First-principles data

r²SCAN predicts that Mg₆AgGa₂ (C2/m) has a ρ × λ (worst axis) of 13.1 ×10⁻¹⁶ Ω m². r²SCAN predicts that NiAs-type vanadium monophosphide has a ρ × λ (worst axis) of 31.4 ×10⁻¹⁶ Ω m².